Calculated properties

Within DFT-HSE06, substitutional Ga neighboring a lattice vacancy in elemental silicon (lowest-energy configuration for each charge state) (remark: the spin is unsure) is found to have a (0/-1) charge transition level above the VBM at -1.5% hydrostatic volume change of 0.660 eV, a (0/-1) charge transition level above the VBM at +1.5% hydrostatic volume change of 0.664 eV, a charge transition level ε(0/-1) relative to the VBM at +2% biaxial strain in the (001) plane, most favorable defect orientation of 0.563 eV, a defect level E(0/-1) − Ev in the most stable orientation, uniaxially stressed along [110] to -1% strain of 0.654 eV and a defect level E(0/-1) − Ev in the most stable orientation, uniaxially stressed along [110] to +1% strain of 0.643 eV. Within DFT-HSE06, Be incorporated on the Si sublattice neighboring H in an interstitial position in 4H-carborundum (lowest-energy configuration for each charge state) (remark: its two charges lie on unlike sites or axes; not checked against measurements) is found to have a (0/-1) charge transition level above the VBM at -1.5% hydrostatic volume change of 0.317 eV, a (0/-1) charge transition level above the VBM at +1.5% hydrostatic volume change of 0.324 eV, a (0/-1) charge transition level above the VBM at -2% biaxial strain in the (001) plane of 0.283 eV, a (0/-1) charge transition level above the VBM at +2% biaxial strain in the (001) plane of 0.239 eV, a defect level E(0/-1) − Ev in the most stable orientation, uniaxially stressed along [100] to -1% strain of 0.295 eV and a defect level E(0/-1) − Ev in the most stable orientation, uniaxially stressed along [100] to +1% strain of 0.317 eV. Within DFT-HSE06, Mg incorporated on the Hf sublattice neighboring Ti incorporated on the Hf sublattice in ferroelectric orthorhombic hafnium dioxide (lowest-energy configuration for each charge state) (remark: the pair may not be bound; the supercell may bias an open shell's anisotropy; its two charges lie on unlike sites or axes; not checked against measurements) is found to have a (-2/-3) charge transition level above the VBM at -1.5% hydrostatic volume change of 4.300 eV, a (-2/-3) charge transition level above the VBM at +1.5% hydrostatic volume change of 4.123 eV, a (-2/-3) charge transition level above the VBM at -2% biaxial strain in the (001) plane of 4.375 eV, a (-2/-3) charge transition level above the VBM at +2% biaxial strain in the (001) plane of 4.112 eV, an ε(-2/-3) − E_VBM under [100] uniaxial stress at -1% strain of 4.196 eV and an ε(-2/-3) − E_VBM under [100] uniaxial stress at +1% strain of 4.216 eV. Within DFT-HSE06, Na incorporated on the Ga sublattice in gallium monoarsenide (lowest-energy configuration for each charge state) is found to have a (-1/-2) charge transition level above the VBM at -1.5% hydrostatic volume change of 0.516 eV, a (-1/-2) charge transition level above the VBM at +1.5% hydrostatic volume change of 0.497 eV, a charge transition level ε(-1/-2) relative to the VBM at -2% biaxial strain in the (001) plane, most favorable defect orientation of 0.455 eV, a charge transition level ε(-1/-2) relative to the VBM at +2% biaxial strain in the (001) plane, most favorable defect orientation of 0.363 eV, a defect level E(-1/-2) − Ev in the most stable orientation, uniaxially stressed along [110] to -1% strain of 0.462 eV and a defect level E(-1/-2) − Ev in the most stable orientation, uniaxially stressed along [110] to +1% strain of 0.476 eV. Si on Hf's site next to a vacancy of Hf in HfSiO4 (I41/amd) (in its lowest form at each charge) was studied in DFT-HSE06 (remark: the supercell may bias an open shell's anisotropy; not checked against measurements), where its (0/-1) charge transition level above the VBM at -1.5% hydrostatic volume change equals 1.266 eV, its (0/-1) charge transition level above the VBM at +1.5% hydrostatic volume change equals 1.216 eV, its (0/-1) charge transition level above the VBM at -2% biaxial strain in the (001) plane equals 1.290 eV, its (0/-1) charge transition level above the VBM at +2% biaxial strain in the (001) plane equals 1.158 eV, its defect level E(0/-1) − Ev in the most stable orientation, uniaxially stressed along [100] to -1% strain equals 1.259 eV and its defect level E(0/-1) − Ev in the most stable orientation, uniaxially stressed along [100] to +1% strain equals 1.231 eV. Within DFT-HSE06, Cu on Al's site in zinc-blende AlAs (F-43m) (in its lowest form at each charge) (remark: not checked against measurements) is found to have a (-1/-2) charge transition level above the VBM at -1.5% hydrostatic volume change of 1.067 eV, a (-1/-2) charge transition level above the VBM at +1.5% hydrostatic volume change of 1.043 eV, a charge transition level ε(-1/-2) relative to the VBM at -2% biaxial strain in the (001) plane, most favorable defect orientation of 1.061 eV, a charge transition level ε(-1/-2) relative to the VBM at +2% biaxial strain in the (001) plane, most favorable defect orientation of 1.025 eV, a defect level E(-1/-2) − Ev in the most stable orientation, uniaxially stressed along [110] to -1% strain of 1.038 eV and a defect level E(-1/-2) − Ev in the most stable orientation, uniaxially stressed along [110] to +1% strain of 1.049 eV. Within DFT-HSE06, Ge on Al's site next to Zr on Al's site in α-Al2O3 (R-3c) (in its lowest form at each charge) (remark: the supercell may bias an open shell's anisotropy; not checked against measurements) is found to have a (0/-1) charge transition level above the VBM at -1.5% hydrostatic volume change of 6.835 eV, a (0/-1) charge transition level above the VBM at +1.5% hydrostatic volume change of 6.651 eV, a (0/-1) charge transition level above the VBM at -2% biaxial strain in the (001) plane of 7.166 eV, a (0/-1) charge transition level above the VBM at +2% biaxial strain in the (001) plane of 6.121 eV, an ε(0/-1) − E_VBM under [100] uniaxial stress at -1% strain of 6.811 eV and an ε(0/-1) − E_VBM under [100] uniaxial stress at +1% strain of 6.628 eV. Cd incorporated on the Ga sublattice neighboring Zn incorporated on the Ga sublattice in gallium monophosphide (lowest-energy configuration for each charge state) was studied in DFT-HSE06 (remark: the pair may not be bound; not checked against measurements), where its (-1/-2) charge transition level above the VBM at -1.5% hydrostatic volume change equals 0.510 eV, its (-1/-2) charge transition level above the VBM at +1.5% hydrostatic volume change equals 0.501 eV, its charge transition level ε(-1/-2) relative to the VBM at -2% biaxial strain in the (001) plane, most favorable defect orientation equals 0.510 eV, its charge transition level ε(-1/-2) relative to the VBM at +2% biaxial strain in the (001) plane, most favorable defect orientation equals 0.407 eV, its defect level E(-1/-2) − Ev in the most stable orientation, uniaxially stressed along [110] to -1% strain equals 0.503 eV and its defect level E(-1/-2) − Ev in the most stable orientation, uniaxially stressed along [110] to +1% strain equals 0.487 eV. Sc incorporated on the Hf sublattice neighboring W incorporated on the Hf sublattice in ordered Hf0.5Zr0.5O2 (#7) (atomically ordered alloy, global-minimum geometry for each charge state q) was studied in DFT-HSE06 (remark: the supercell may bias an open shell's anisotropy; not checked against measurements), where its (0/-1) charge transition level above the VBM at -1.5% hydrostatic volume change equals 3.706 eV, its (0/-1) charge transition level above the VBM at +1.5% hydrostatic volume change equals 3.624 eV, its (0/-1) charge transition level above the VBM at -2% biaxial strain in the (001) plane equals 3.736 eV, its ε(0/-1) − E_VBM under [100] uniaxial stress at -1% strain equals 3.638 eV and its ε(0/-1) − E_VBM under [100] uniaxial stress at +1% strain equals 3.682 eV. Within DFT-HSE06, Li incorporated on the Ga sublattice neighboring S incorporated on the N sublattice in gallium mononitride (lowest-energy configuration for each charge state) (remark: its two charges lie on unlike sites or axes; not checked against measurements) is found to have a (0/-1) charge transition level above the VBM at -1.5% hydrostatic volume change of 0.804 eV, a (0/-1) charge transition level above the VBM at +1.5% hydrostatic volume change of 0.841 eV, a (0/-1) charge transition level above the VBM at -2% biaxial strain in the (001) plane of 0.664 eV, a (0/-1) charge transition level above the VBM at +2% biaxial strain in the (001) plane of 0.876 eV, a defect level E(0/-1) − Ev in the most stable orientation, uniaxially stressed along [100] to -1% strain of 0.762 eV and a defect level E(0/-1) − Ev in the most stable orientation, uniaxially stressed along [100] to +1% strain of 0.821 eV.